Computed values

| Crystal | Symmetry | Functional | Volume per atom [Å³/atom] |
|---|---|---|---|
| orthorhombic ordered BaSe₀.₈Te₀.₂ | Immm, orthorhombic | HSE06 hybrid DFT | 37.9 |